r2SCAN+rVV10 gives the band of the O-H stretch of hydrogen-bonded OH bonded to Si (one mode per cell) at the reacting site before the step O-Hf(OMe)3* + H2S → O-Hf(OMe)2(SH)* + MeOH (earlier: Hf(OMe)4 monomer binds at O-H and loses OMe as MeOH) on α-cristobalite SiO2(101) with 4.9 single silanols per nm² (1.6 nm² cell) (remark: not checked against measurements) an IR intensity per cell with the field normal to the surface of 260 km/mol.
one-shot HSE06 on r2SCAN+rVV10 orbitals and geometries predicts that an isolated slab with 6 metal-atom layers built from bulk antipolar Pbca ZrO2 in the (001) orientation (indexed on a 10.1 × 5.3 × 5.1 Å cell, bare, doped with 1 La for Zr and 1 interstitial H per 53 Å² cell, dopants in the middle layers) (remark: not checked against measurements; includes a rearrangement of a face) has an E_sol vs. La2O3 (hexagonal, consumed), H2O (consumed) and ZrO2 (monoclinic, released) of 0.399 eV per La.